Calculated properties

CaY3Se4 in No. 139 / DFT (r2SCAN) / wavelength (dip in reflectance) 440 nm / reflectance (dip in reflectance) 6 %
ScIrH3 in No. 63 / DFT (r2SCAN) / wavelength (dip in reflectance) 540 nm / reflectance (dip in reflectance) 34 %